{"formula": "rhombohedral TiHfC", "sg": "R3m", "xc": "r²SCAN", "formation energy [eV per atom]": -0.78}